Calculated properties

- V4Al5 in I4/mmm, W substituting for V, 1 in 12: DFT (r2SCAN) lattice constant a 8.493 Å, lattice constant c 3.568 Å, mean distance from the doped site to its 12 nearest neighbours 2.745 Å, change in volume per atom 0.531 %